DFT results

| Formula | Symmetry | Method | Energy of formation [eV per atom] |
|---|---|---|---|
| Rb3RhF7 | Cm | r2SCAN | -2.50 |